{"formula": "NaCl-type strontium sulphide", "xc": "PBEsol", "lattice thermal conductivity (κxx + κyy + κzz)/3 at 300 K [W m⁻¹ K⁻¹]": 12.84, "directionally averaged lattice thermal conductivity at 300 K without isotope scattering [W m⁻¹ K⁻¹]": 12.95}
{"formula": "K2CdSnS4", "sg": "I-42m", "case": "at 6 GPa", "lab value": "K2CdSnS4 (monoclinic) at ambient pressure: band gap = 2.2 eV", "xc": "PBEsol+D3(BJ)", "computed bandgap [eV]": 2.3}